First-principles data

- NbMnPt2 (I4/mmm): HSE06 hybrid DFT (remark: not the ground state) formation energy from the elements -0.72 eV per atom
- orthorhombic LaTaO4: vdW-DF formation energy from the elements -3.50 eV per atom
- MgZnSi2P4 (I-4): N12 formation energy from the elements -0.33 eV per atom
- Ra3Sr3SO5 (Cm): DFT-LDA (remark: doubtful: it includes the strain energy of another functional's geometry) formation energy from the elements -2.66 eV per atom
- LaHfP2 (R-3m): DFT-LDA formation energy from the elements -1.47 eV per atom
- RhCu2Al intermetallic (F-43m): DFT (PBEsol) formation energy from the elements -0.37 eV per atom
- HfZrTiSSe5 (P1): HSE06+D3(BJ) formation energy from the elements -1.49 eV per atom
- TaVIr2O8 (Immm): TM (remark: doubtful: it includes the strain energy of another functional's geometry) formation energy from the elements -1.73 eV per atom